Task: estimate the transition-state theory on HSE06-D3(BJ)//r2SCAN+rVV10 with a CCSD(T) cluster correction result for the reaction H2O(g) → OH* + H* (dissociative adsorption) at the two atoms of the upper terrace's last dimer (bare Si and bare Si) on Si(001)-(2×1):H surface with SB steps of the rebonded type, bare only at the reaction site (in-plane supercell area 4.73 nm²) (remark: r2SCAN+rVV10 missed its lab check on barriers).
Answer: log10 of the rate in s⁻¹ per unoccupied site for gas-phase reactant at 1 Torr crossing the barrier at 400 °C 3.8, log10 of the rate in s⁻¹ per unoccupied site for gas-phase reactant at 1 Torr crossing the barrier at 600 °C 3.5, log10 of the rate in s⁻¹ per unoccupied site for gas-phase reactant at 1 Torr crossing the barrier at 800 °C 3.3, log10 of the rate in s⁻¹ per unoccupied site for gas-phase reactant at 1 Torr crossing the barrier at 1000 °C 3.2, base-10 logarithm of the rate constant (s⁻¹) at 400 °C, with the adsorbed state as the initial state 11.3 and base-10 logarithm of the rate constant (s⁻¹) at 600 °C, with the adsorbed state as the initial state 11.5

Q: What does transition-state theory on rev-vdW-DF2//r2SCAN+rVV10 give for the reaction O-Hf(OiPr)3* + H2O → O-Hf(OH)(OiPr)2* + iPrOH (co-reactant's ligand exchange; following O-H* + Hf(OiPr)4 → O-Hf(OiPr)3* + iPrOH; the grafted Hf is bonded to one O and one OH of the surface) on α-cristobalite SiO2(101) terminated by 4.9 non-geminal single silanol groups per nm² (in-plane supercell area 1.63 nm²) (remark: r2SCAN+rVV10 missed its lab check on barriers; the products lie above the transition state; the reference surface relaxed to a lower form)?
A: The log10 of the rate in s⁻¹ per unoccupied site for gas-phase reactant at 1 Torr crossing the barrier at 400 °C is 4.8, the base-10 logarithm of the rate constant (s⁻¹) at 100 °C, with the adsorbed state as the initial state is 8.3, the base-10 logarithm of the rate constant (s⁻¹) at 200 °C, with the adsorbed state as the initial state is 9.2, the base-10 logarithm of the rate constant (s⁻¹) at 300 °C, with the adsorbed state as the initial state is 9.8 and the base-10 logarithm of the rate constant (s⁻¹) at 400 °C, with the adsorbed state as the initial state is 10.2.

Task: estimate the transition-state theory on HSE06-D3(BJ)//r2SCAN+rVV10 result for the reaction SiHCl3(g) → SiCl3* + H* (dissociative adsorption) at the two atoms of one dimer (bare Ge and bare Ge) on otherwise H-passivated Si(001)-2×1 surface (in-plane supercell area 2.36 nm²) (remark: r2SCAN+rVV10 missed its lab check on barriers).
Answer: log10 of the rate in s⁻¹ per unoccupied site for gas-phase reactant at 1 Torr crossing the barrier at 400 °C 0.5, log10 of the rate in s⁻¹ per unoccupied site for gas-phase reactant at 1 Torr crossing the barrier at 600 °C 0.8, log10 of the rate in s⁻¹ per unoccupied site for gas-phase reactant at 1 Torr crossing the barrier at 800 °C 0.9, log10 of the rate in s⁻¹ per unoccupied site for gas-phase reactant at 1 Torr crossing the barrier at 1000 °C 1.1, base-10 logarithm of the rate constant (s⁻¹) at 400 °C, with the adsorbed state as the initial state 7.8 and base-10 logarithm of the rate constant (s⁻¹) at 600 °C, with the adsorbed state as the initial state 8.7

Task: estimate the transition-state theory on HSE06-D3(BJ)//r2SCAN+rVV10 with a CCSD(T) cluster correction result for the reaction N-SiH2Cl* + NH2 → N-SiHCl* + NH3 (hydrogen abstraction by a radical; following N-H* + SiH2Cl2 → N-SiH2Cl* + HCl; the grafted Si is bonded to one NH of the surface) on β-Si3N4(0001) surface with 6.0 NH2/nm² and 6.0 NH/nm² (A_cell = 1.50 nm²) (remark: not checked against measurements).
Answer: log10 of the gas-surface reaction rate per available site (s⁻¹) at a reactant partial pressure of 1 Torr and 100 °C 1.8, log10 of the gas-surface reaction rate per available site (s⁻¹) at a reactant partial pressure of 1 Torr and 200 °C 2.1, log10 of the gas-surface reaction rate per available site (s⁻¹) at a reactant partial pressure of 1 Torr and 300 °C 2.3, log10 of the gas-surface reaction rate per available site (s⁻¹) at a reactant partial pressure of 1 Torr and 400 °C 2.5, log_10 k(100 °C) for barrier crossing by the adsorbed reactant (k in s⁻¹) 8.6 and log_10 k(200 °C) for barrier crossing by the adsorbed reactant (k in s⁻¹) 9.3